## W3MoS2Se6 [P3m1], +1.5% biaxial strain in the (0001) plane
HSE06+D3(BJ) results
theoretical lowest direct band-gap energy E$_{dir}$: 1.036 eV
E$_{strained}$ − E$_{unstrained}$: 7.250 meV atom⁻¹
average in-plane stress (tensile positive): 4.116 GPa